DFT results

| Crystal | Symmetry | Case | Method | Remark | Result |
|---|---|---|---|---|---|
| Ba$_{2}$Bi$_{2}$O$_{7}$ | No. 74 | La$_{\mathrm{Ba}}$ defect, 4a site (0, 0, 0), in equilibrium with the host's decomposition products | r2SCAN with HSE06 band edges | further charges may be stable; Its formation energy is below zero at every Fermi level, so either the crystal takes up this defect in bulk, or a competing phase that would limit it isn't listed | energy of formation for net charge +1 with the electron chemical potential at the VBM -1.91 eV; energy of formation for net charge 0 with the electron chemical potential at the VBM -0.49 eV |
| BiNbO$_{4}$ | No. 2 | Nb$_{\mathrm{i}}$ defect | r2SCAN with HSE06 band edges | further charges may be stable | (0/+) charge transition level above the VBM 3.06 eV; (0/+) charge transition level below the CBM 0.78 eV; (-/0) charge transition level above the VBM 3.34 eV; (-/0) charge transition level below the CBM 0.50 eV |
| glassy Sb$_{6}$Te$_{70}$Se$_{24}$ | - | - | r2SCAN with HSE06's shift | - | theoretical Tauc-plot optical bandgap 0.777 eV; RI at 1550 nm 4.134 |
| MgIrPd$_{2}$B | No. 123 | - | DFT-r2SCAN | - | V$_{zz}$ at the Ir nucleus -22.7 ×10²¹ V/m²; η of the EFG at Ir 0.00 |
| Ba$_{7}$TeSe$_{5}$ | No. 63 | - | r2SCAN+rVV10 | - | formation energy from the elements -2.13 eV per atom |
| LaNi$_{3}$AuGa | No. 10 | - | DFT-r2SCAN | - | unsigned quadrupole coupling constant (QCC) of Au 323 MHz; Au NQR frequency ν$_{NQR}$ (highest line) 177 MHz |
| KGdSe4 | P4/nbm | - | r2SCAN + SOC | - | orbital moment per Gd atom (M ∥ c) 0.015 μ_B; orbital moment of Gd for a-axis magnetisation 0.019 μ_B |
| MgW2O6 | Pmn21 | - | r2SCAN+U | - | per-axis rms displacement of Mg atoms from equilibrium at 298 K 0.082 Å; per-axis rms displacement of W atoms from equilibrium at 298 K 0.053 Å; per-axis rms displacement of O atoms from equilibrium at 298 K 0.077 Å |